Computed values

At the GGA-PBEsol level, rock salt Zn0.67Mg0.33O with S on 2.08% of the anion sites (zero pressure, one Zn32Mg16O47S SQS) (remark: the same calculation in r2SCAN+rVV10 missed its lab check) shows an energy relative to the wurtzite phase of 93.6 meV per formula unit.
According to r²SCAN, B1-phase AlN with Sr occupying 8.33% and Si occupying 8.33% of cation sites (zero pressure, one Al40Sr4Si4N48 SQS) (remark: the same calculation in r2SCAN+rVV10 missed its lab check) has an energy relative to the wurtzite phase of 489.9 meV per formula unit.
At the HSE06 on r2SCAN+rVV10 geometries level, rock salt ZnO with Li on 4.17% of the cation sites and Al on 4.17% of the cation sites (stress-free, one quasi-random Zn44Li2Al2O48 cell) (remark: the same calculation in r2SCAN+rVV10 missed its lab check) shows an energy relative to the wurtzite phase of 236.0 meV per formula unit.
According to LDA, zinc blende Al0.75Sc0.25N with Zn on 8.33% of the cation sites and Zr on 8.33% of the cation sites (stress-free, one quasi-random Al28Sc12Zr4Zn4N48 cell) (remark: not checked against measurements) has an energy relative to the wurtzite phase of 99.3 meV per formula unit.
According to r2SCAN+rVV10, zinc-blende-type AlN alloyed with Li and Hf at cation fractions of 12.5% and 25%, respectively (zero pressure, one Al30Hf12Li6N48 SQS) (remark: not checked against measurements) has an energy relative to the wurtzite phase of 150.9 meV per formula unit.
According to HSE06 on r2SCAN+rVV10 geometries, B1-phase GaN with Zn occupying 12.5% and W occupying 4.17% of cation sites (zero pressure, one Ga40Zn6W2N48 SQS) (remark: the same calculation in r2SCAN+rVV10 missed its lab check) has an energy relative to the wurtzite phase of 793.7 meV per formula unit.
At the LDA level, zb ZnO with 4.17% anion substitution by S (unstrained Zn48O46S2 supercell) (remark: not checked against measurements) shows an energy relative to the wurtzite phase of 12.4 meV per formula unit.
At the GGA-PBEsol level, (Mg, Ti) co-doped layered hexagonal Al0.75Sc0.25N with 8.33% Mg and 8.33% Ti on the cation sites, layers held flat (zero pressure, one Al28Sc12Ti4Mg4N48 SQS) (remark: not checked against measurements) shows an energy relative to the wurtzite phase of 13.8 meV per formula unit.
At the LDA level, Zn0.67Mg0.33O:Ti with compensating cation vacancies, layered hexagonal with the layers fixed flat, cation-site fractions 4.17% Ti and 4.17% vacant (zero pressure, one Zn28Mg16Ti2O48 SQS) (remark: not checked against measurements) shows an energy relative to the wurtzite phase of 7.9 meV per formula unit.
At the HSE06 on r2SCAN+rVV10 geometries level, layered hexagonal (held flat) GaN with Be on 4.17% of the cation sites and Hf on 4.17% of the cation sites (stress-free, one quasi-random Ga44Be2Hf2N48 cell) (remark: not checked against measurements) shows an energy relative to the wurtzite phase of 430.2 meV per formula unit.
At the r2SCAN+rVV10 level, a rocksalt (RS) AlN supercell with substitutional doping of 4.17 Si per 100 cations and 4.17 C per 100 anions (zero pressure, one Al46Si2C2N46 SQS) (remark: this method missed its lab check) shows an energy relative to the wurtzite phase of 355.1 meV per formula unit.
According to r2SCAN+rVV10, rock-salt AlN with 12.5% of the cations replaced by Ca and 4.17% of the N atoms removed for charge neutrality (zero pressure, one Al42Ca6N46 SQS) (remark: this method missed its lab check) has an energy relative to the wurtzite phase of 295.9 meV per formula unit.